DFT results

| compound | symmetry | system | method | remark | result |
|---|---|---|---|---|---|
| HfTi2TaO8 | Pm | on the lattice of HfTi2VO8 | DFT-HSE06 | - | calculated band gap 0.00 eV |
| Ga₄Al₂P₃Sb₃ | P-4m2, tetragonal | under uniaxial strain of +1.2% in the [110] direction | DFT-PBE | doubtful: the gap is so narrow that the bands may be inverted | hole mass (harmonic mean over directions) 0.087 m_e |